Computed values

crystal & space group & case & method & result \\
\hline
In$_{3}$B$_{2}$As$_{5}$ & Imm2 & under biaxial strain of +1.5% in the (100) plane & PET-OMAD-S (machine-learned potential) & total energy per atom referenced to zero strain 4.552 meV atom⁻¹; mean in-plane stress (negative in compression) 2.221 GPa \\
pyrite-type PbO2 & Pa-3 & +0.5% biaxial strain in the (001) plane & GGA-PBEsol & total energy per atom referenced to zero strain 0.289 meV atom⁻¹; mean in-plane stress (negative in compression) 0.995 GPa \\
NbW4Mo5 & P4/mmm & +2% uniaxial strain along [001], other dimensions held & PET-MAD-S 1.6 (machine-learned potential) & total energy per atom referenced to zero strain 6.633 meV atom⁻¹; σ$_{uniaxial}$ (tensile > 0) 6.684 GPa \\
SbGaO$_{2}$Se & P4mm & under biaxial strain of -0.75% in the (001) plane & MS2 & total energy per atom referenced to zero strain 1.429 meV atom⁻¹; mean in-plane stress (negative in compression) -1.813 GPa \\
ordered Ta$_{0.5}$Nb$_{0.5}$W$_{0.5}$Mo$_{0.5}$ & F$\bar{4}$3m & uniaxially strained by +2.25% along [001], zero transverse strain & SevenNet-l3i5 (machine-learned potential) & total energy per atom referenced to zero strain 7.600 meV atom⁻¹; σ$_{uniaxial}$ (tensile > 0) 6.157 GPa \\
Si$_{2}$GeC$_{3}$ & Cm & (100) plane strained biaxially by +1.6%, remaining dimensions unchanged & PET-MAD-S 1.6 (machine-learned potential) & total energy per atom referenced to zero strain 9.391 meV atom⁻¹; mean in-plane stress (negative in compression) 8.296 GPa \\
InAlWO6 & P-31c & +2.4% biaxial strain in the (11-20) plane, other dimensions held & GGA-PBEsol & total energy per atom referenced to zero strain 13.66 meV atom⁻¹; mean in-plane stress (negative in compression) 8.299 GPa \\
CsK$_{2}$AsO$_{4}$ & I$\bar{4}$2m & ε_[110] = +1%, uniaxial & MACE-MPA-0 (machine-learned potential) & total energy per atom referenced to zero strain 0.112 meV atom⁻¹; σ$_{uniaxial}$ (tensile > 0) 0.170 GPa \\
TaNbCo$_{3}$Al$_{3}$ & P4mm & under biaxial strain of +1% in the (001) plane & r²SCAN & total energy per atom referenced to zero strain 1.640 meV atom⁻¹; mean in-plane stress (negative in compression) 1.939 GPa \\
Hf2Mn3Fe & R-3m & +0.75% biaxial strain in the (10-10) plane & SevenNet-l3i5 (machine-learned potential) & total energy per atom referenced to zero strain 0.909 meV atom⁻¹; mean in-plane stress (negative in compression) 1.315 GPa \\
Au$_{2}$CuAgIn$_{4}$Te$_{8}$ & Amm2 & under biaxial strain of +3% in the (001) plane & N12 & total energy per atom referenced to zero strain 7.412 meV atom⁻¹; mean in-plane stress (negative in compression) 1.260 GPa \\
CoPdAu$_{2}$Sn$_{4}$ & C2/m & under biaxial strain of -1.6% in the (100) plane & SevenNet-l3i5 (machine-learned potential) & total energy per atom referenced to zero strain 4.336 meV atom⁻¹; mean in-plane stress (negative in compression) -2.018 GPa \\